Within RPBE + harmonic transition-state theory on rescaled rev-vdW-DF2 geometries and vibrations, outward diffusion of C at the W(110) surface (1.8 C atoms/nm², from its most stable site up to 2.15 Å deep to that on the surface) is found to have a log₁₀(k/s⁻¹) at 200 °C of 3.2, a log₁₀(k/s⁻¹) at 300 °C of 4.9 and a log₁₀(k/s⁻¹) at 400 °C of 6.1. the gas-phase reaction CF3CHCHC(CF3)O → CF2CCHC(CF3)O + HF was studied in transition-state theory on CCSD(T)//PBE0-D3(BJ) with Lindemann falloff (remark: the same calculation in ωB97M-V missed its lab check on main-group rates), where its lg(k/s⁻¹) at 300 °C in 100 Pa of N<sub>2</sub> equals -16.6. Within transition-state theory on r²SCAN-D4//PBE0-D3(BJ) with Lindemann falloff, the gas-phase reaction Pt(MeCp)(CH3)3 → Pt(CH3)2 + cyclo[C(CH3)CHCH(CH3)CHCH] (remark: the same calculation in ωB97M-V missed its lab check on main-group rates) is found to have a lg(k/s⁻¹) at 300 °C in 100 Pa of N<sub>2</sub> of -4.6. Within transition-state theory on r²SCAN+rVV10, the reaction Si-C + H2O → Si-OH + H-C of one molecule with one Si-C bond in Si<sub>28</sub>B<sub>24</sub>N<sub>54</sub>C<sub>8</sub>H<sub>10</sub> model of amorphous SiBCN with 8 at.% hydrogen (for one 1.93 Å Si–C bond selected for low transition-state energy, attacked Si coordinated by 3 N and 1 C, leaving C by 2 B and 2 Si, at 95°, 112° and 129° to the breaking bond) (remark: not checked against measurements; the glass is a bond-switching model; other bonds change too; this glass's gap and easiest reactions may be those of defects; a higher saddle may lie on the way; no tunnelling or back reaction) is found to have an intrinsic rate constant at 400 °C with the molecule in place at the bond (log10 of the value in s⁻¹) of 9.7, a log10 per-bond rate (s⁻¹, equilibrated with 1 bar of gas, 400 °C) of 6.0, an intrinsic rate constant at 900 °C with the molecule in place at the bond (log10 of the value in s⁻¹) of 10.9 and a log10 per-bond rate (s⁻¹, equilibrated with 1 bar of gas, 900 °C) of 5.2. Within transition-state theory on ωB97M-V//PBE0-D3(BJ) with Lindemann falloff, the gas-phase reaction Ti(CH3CH(CH3)O)4 → Ti(CH3CH(CH3)O)3(CH3) + CH3CHO (remark: this method missed its lab check on main-group rates) is found to have a lg(k/s⁻¹) at 300 °C in 100 Pa of N<sub>2</sub> of -7.8. Within transition-state theory on r²SCAN+rVV10, the reaction Si-O + H2O → Si-OH + H-O of one molecule with one Si-O bond in organosilicate glass (SiCOH) with 25% of the bridging O atoms replaced by CH<sub>2</sub> (Si<sub>32</sub>C<sub>16</sub>O<sub>48</sub>H<sub>32</sub> supercell) (single site chosen for a low-energy transition state: bond length 1.63 Å, Si under attack with 3 O and 1 C neighbors, departing O with 2 Si neighbors and a bond angle of 138°) (remark: not checked against measurements; the glass is a bond-switching model; may be several orders of magnitude too high; the highest of 2 saddles; rough, as the saddle's unstable mode wasn't resolved; no tunnelling or back reaction) is found to have an intrinsic rate constant at 25 °C with the molecule in place at the bond (log10 of the value in s⁻¹) of -10.2 and a log10 per-bond rate (s⁻¹, equilibrated with 1 bar of gas, 25 °C) of -10.2. The reaction Si-O + HF → Si-F + H-O of one molecule with one Si-O bond in silicon oxycarbide (amorphous, 9 at% C, 0 at% H, model formula Si<sub>42</sub>C<sub>10</sub>O<sub>64</sub>) (one bond selected for low E<sub>TS</sub>, r = 1.67 Å, CN(attacked Si) = 4 O, CN(leaving O) = 2 Si, θ(Si–O–Si) = 133°) was studied in transition-state theory on r²SCAN+rVV10 (remark: not checked against measurements; the glass is a bond-switching model; may be several orders of magnitude too high; no tunnelling or back reaction), where its intrinsic rate constant at 25 °C with the molecule in place at the bond (log10 of the value in s⁻¹) equals 2.7 and its log10 per-bond rate (s⁻¹, equilibrated with 1 bar of gas, 25 °C) equals 2.7. inward diffusion of H at the ferromagnetic Ni(111) surface (2.1 H/nm², most stable subsurface site at depth ≤ 2.15 Å → most stable site at depth 2.15–4.3 Å, no tunneling correction) was studied in RPBE + harmonic transition-state theory on rescaled rev-vdW-DF2 geometries and vibrations, where its log₁₀(k/s⁻¹) at 200 °C equals 7.3, its log₁₀(k/s⁻¹) at 300 °C equals 8.3 and its log₁₀(k/s⁻¹) at 400 °C equals 9.0. B diffusion into the Al-terminated θ-CuAl<sub>2</sub>(001) surface (B areal density 1.4 nm⁻², from the energetically preferred site in the top 2.15 Å to that 2.15–4.3 Å below the surface) was studied in r²SCAN+rVV10 + harmonic transition-state theory on rescaled rev-vdW-DF2 geometries and vibrations (remark: not checked against measurements), where its log₁₀(k/s⁻¹) at 200 °C equals 9.1, its log₁₀(k/s⁻¹) at 300 °C equals 9.8 and its log₁₀(k/s⁻¹) at 400 °C equals 10.3. Within transition-state theory on r²SCAN+rVV10, the reaction Al-O + NH3 → Al-NH2 + H-O of one molecule with one Al-O bond in amorphous HfAl2O5 (at one 1.83 Å bond picked for a low transition state and for a low product, with the attacked Al bonded to 4 O, and the leaving O to 2 Al and 1 Hf at angles of 109° and 132° to the bond) (remark: not checked against measurements; a learned potential made the glass; other bonds change too; the search is unsure in glasses with a metal; includes the molecule's move from another atom, where it may react more easily; no tunnelling or back reaction) is found to have an intrinsic rate constant at 400 °C with the molecule in place at the bond (log10 of the value in s⁻¹) of 7.2 and an intrinsic rate constant at 900 °C with the molecule in place at the bond (log10 of the value in s⁻¹) of 9.7. Within rev-vdW-DF2 + harmonic transition-state theory, H out-diffusion at Si-terminated IrSi(011) (axes b < a < c, the most weakly bound atom of an adsorbed layer of 10.2 H atoms/nm² (8 per cell), with the others left on the surface, from its most stable site 2.15 to 4.3 Å deep to that up to 2.15 Å deep, no tunneling) (remark: not checked against measurements; a whole plane shifted sideways, so it may depend on the slab's size) is found to have a log₁₀(k/s⁻¹) at 200 °C of 7.4, a log₁₀(k/s⁻¹) at 300 °C of 8.3 and a log₁₀(k/s⁻¹) at 400 °C of 9.0. Within transition-state theory on ωB97M(2)//PBE0-D3(BJ) with Lindemann falloff, the gas-phase reaction CH2CHOH → C2H2 + H2O (remark: the same calculation in ωB97M-V missed its lab check on main-group rates) is found to have a lg(k/s⁻¹) at 300 °C in 100 Pa of N<sub>2</sub> of -16.4. Within transition-state theory on ωB97M(2)//PBE0-D3(BJ) with Lindemann falloff, the gas-phase reaction cyclo[CH2CH2CH2CHCH] → CpH + H2 (remark: the same calculation in ωB97M-V missed its lab check on main-group rates) is found to have a lg(k/s⁻¹) at 300 °C in 100 Pa of N<sub>2</sub> of -9.9. The reaction Nb-O + H2O → Nb-OH + H-O of one molecule with one Nb-O bond in a-Nb<sub>2</sub>O<sub>5</sub> (for cleavage of one 1.86 Å bond chosen for its low transition- and final-state energies, with attack on Nb bound to 5 O and the leaving O bridging 2 Nb at 110°) was studied in transition-state theory on r²SCAN+rVV10 (remark: not checked against measurements; a learned potential made the glass; other bonds change too; the search is unsure in glasses with a metal; the attacked bond doesn't fully break; no tunnelling or back reaction), where its intrinsic rate constant at 400 °C with the molecule in place at the bond (log10 of the value in s⁻¹) equals 8.0 and its intrinsic rate constant at 900 °C with the molecule in place at the bond (log10 of the value in s⁻¹) equals 10.0. Within BEEF-vdW + harmonic transition-state theory on rescaled rev-vdW-DF2 geometries and vibrations, O out-diffusion at Al-terminated RuAl(100) (1.4 at./nm² of O, subsurface-to-surface migration between the most stable sites, starting depth up to 2.15 Å) (remark: not checked against measurements) is found to have a log₁₀(k/s⁻¹) at 200 °C of 10.5, a log₁₀(k/s⁻¹) at 300 °C of 11.0 and a log₁₀(k/s⁻¹) at 400 °C of 11.3. Within RPBE + harmonic transition-state theory on rescaled rev-vdW-DF2 geometries and vibrations, B penetration into Ru(0001) (θ_B = 1.7 atoms/nm², lowest surface minimum → lowest subsurface minimum ≤ 2.15 Å deep) (remark: not checked against measurements) is found to have a log₁₀(k/s⁻¹) at 200 °C of -5.1, a log₁₀(k/s⁻¹) at 300 °C of -2.0 and a log₁₀(k/s⁻¹) at 400 °C of 0.2.